Simulation summary

Within DFT-PBEsol, MnFePtNi9 (P3m1) is found to have a magnetization M of 1.02 μ_B/atom.

Experiment gives WTe2 (1T', 6-layer polytype) a band gap of 0.06 eV (quantum spin Hall monolayer on bilayer graphene/6H-SiC, scanning tunneling spectroscopy). Within HSE06@PBE, 2H-WTe2 (P63/mmc) is found to have a calculated E_g of 1.17 eV.

TiHfC2 (C2/m) ((100) in-plane biaxial strain of +3.6%) was studied in PET-OMAD-S (machine-learned potential), where its ΔE vs. the undeformed cell equals 40.47 meV atom⁻¹ and its average of the two in-plane principal stresses (tension taken as positive) equals 15.88 GPa.

GaPt2Sb (Pmn2_1) was studied in DFT-PBE, where its atomic volume equals 18.8 Å³ per atom.

Zn5CdSe6 (P3m1) was studied in DFT-PBE, where its atomic volume equals 24.5 Å³ per atom.

GeSSe (P3m1) was studied in PBE+D3(BJ), where its bulk modulus B_0 equals 40 GPa.

Within DFT (LDA), AsTaO4 (Cmmm) is found to have a calculated smallest direct gap of 1.053 eV.

NbMoS4 (P-6m2) (-1.5% uniaxial strain along [11-20]) was studied in PBE+D3(BJ), where its atomic volume equals 17.8 Å³ per atom.

NiPtFeMn (Pmmm) was studied in DFT-r2SCAN, where its DOS near E_F (about ±0.2 eV) equals 0.459 states/eV per atom, its avg. Fermi velocity v_F equals 5.069 10⁵ m/s, its spin polarisation of the electronic states near the Fermi level equals -48.65 % and its largest local magnetic moment (spin contribution) equals 3.929 Bohr magnetons.

Within MACE-MPA-0 (machine-learned potential), LaTi2BiO6 (R32) is found to have a wavenumber of the lowest-lying optical phonon at the Brillouin zone centre (negative if imaginary) of -94.38 1/cm.

Within DFT-PBEsol, Ti3C2Ge (P6_3/mmc) is found to have an atomic volume of 12.0 Å³ per atom.

YScInN3 (Imm2) was studied in DFT-PBE, where its static dielectric constant κ equals 65.0.